Within r2SCAN meta-GGA, KNaSO4 (P3m1) is found to have a modulus of rigidity (G) of 20.9 GPa, a Young's modulus (Y) of 53.5 GPa, a Poisson's ratio (μ) of 0.28, a ρ_calc of 2.72 g/cm3, a modulus of hydrostatic compression of 40.3 GPa and an elastic anisotropy index Aᵁ of 0.30.
the titanium gallium carbide Ti8GaC4 (I4/m) was studied in r2SCAN meta-GGA, where its modulus of rigidity (G) equals 71.7 GPa, its Young's modulus (Y) equals 186 GPa, its Poisson's ratio (μ) equals 0.30, its ρ_calc equals 4.80 g/cm3, its modulus of hydrostatic compression equals 152 GPa and its elastic anisotropy index Aᵁ equals 4.2.
the lanthanum nickel germanide La3NiGe2 (Pnma) was studied in r2SCAN meta-GGA, where its modulus of rigidity (G) equals 29.3 GPa, its Young's modulus (Y) equals 74.7 GPa, its Poisson's ratio (μ) equals 0.28, its ρ_calc equals 6.52 g/cm3, its modulus of hydrostatic compression equals 54.4 GPa and its elastic anisotropy index Aᵁ equals 0.65.
Sr3BiMn2Ti2O12 (C2/m) was studied in r2SCAN+U, where its modulus of rigidity (G) equals 107 GPa, its Young's modulus (Y) equals 268 GPa, its Poisson's ratio (μ) equals 0.25, its ρ_calc equals 6.18 g/cm3, its modulus of hydrostatic compression equals 182 GPa and its elastic anisotropy index Aᵁ equals 0.04.